Computed values

La2ZnBi4 in P-4m2 / r2SCAN+rVV10 / bulk elastic modulus 57 GPa